rhombohedral Ta7TeS13 (R3), metal: Li, role: anode by r2SCAN+rVV10 => average discharge voltage to a 0.05 V cutoff vs. Li metal 1.34 V, Li storage capacity down to 0.05 V 414 mAh/g, relative volume change upon reaction with lithium down to 0.05 V 84 %